Calculated properties

At the vdW-DF2 level, an Y3FeAg(010) slab [P21/m] (slab thickness = 3.8 Å) (remark: doubtful: it includes the strain energy of another functional's geometry) shows a surface energy per unit area of 1.0 J m⁻².